ordered Zr0.5Ti0.5SSe (P3m1) was studied in r²SCAN+rVV10, where its effective mass of electrons equals 1.04 m0. Cu2CdSiSeTe3 (Cm) was studied in DFT-r2SCAN, where its average distance from the Cd site to its 4 nearest neighbors equals 2.800 Å. Within DFT-HSE06, SrMgAu2Zn2 (P-3m1) is found to have a B_0 of 59 GPa. Ir2CoNi (C2/m) (under uniaxial strain of -0.75% in the [100] direction) was studied in DFT-PBEsol, where its lowest optical-branch frequency at the BZ center (negative for an imaginary mode) equals 120.0 1/cm. TiPd2Sb (P4/mmm) was studied in DFT-HSE06, where its calculated band-gap energy equals 0.00 eV. ordered Ga0.2Al0.8P0.6As0.4 (R3m) was studied in MN12-SX, where its calculated min. direct gap equals 2.532 eV. Within DFT-HSE06, CaAuSi (P4/nmm) is found to have a ΔH_f of -0.44 eV atom⁻¹. Within DFT-r2SCAN, WP2 (Cmc21) (+6.75% shear strain between [010] and [100]) is found to have a λ of 0.200 and an electron mean free path (EMFP) at 300 K of 15.21 nm. Mg2CdZnO4 (Pmmm) was studied in DFT-HSE06, where its calculated min. direct gap equals 2.668 eV. IrCu5 (R32) was studied in DFT (LDA), where its near-Fermi-level density of states (DOS, window half-width ≈ 0.2 eV) equals 0.479 states/eV per atom. Within PET-OMAD-S (machine-learned potential), Ca4Zn (I4/mmm) is found to have a Hill-averaged shear modulus G_H of 13.56 GPa, a Young's modulus (Voigt–Reuss–Hill average) of 33.71 GPa, a c11 of 45.20 GPa, a c12 of 7.61 GPa, a c13 of 14.99 GPa and a c33 of 31.74 GPa. ordered Ga0.5Al0.5N (R-3m) (P = 6 GPa) was studied in DFT-r2SCAN, where its lowest optical-branch frequency at the BZ center (negative for an imaginary mode) equals 140.3 1/cm, its mean phonon thermal conductivity κ_ph at a temperature of 300 K equals 17.92 W m⁻¹ K⁻¹, its basal-plane (⊥ c) lattice thermal conductivity at T = 300 K equals 20.48 W m⁻¹ K⁻¹, its c-axis lattice thermal conductivity at 300 K equals 12.81 W m⁻¹ K⁻¹ and its mean κ_lat of the monoisotopic crystal at T = 300 K equals 18.08 W m⁻¹ K⁻¹. Within PBEsol+SOC, SrMnF6 (R-3m) is found to have a magnetic moment per atom of 0.37 μ_B/atom. Within DFT-r2SCAN, Au5Se (P-62m) is found to have a volume of 18.1 Å^3/atom. InGa3As2Sb2 (Amm2) (at 8 GPa) was studied in DFT-HSE06, where its calculated band-gap energy equals 0.55 eV. Co2Ni3Ag (P4/mmm) (biaxially strained by +1.5% in the (001) plane) was studied in EAM (force field), where its volume equals 12.3 Å^3/atom.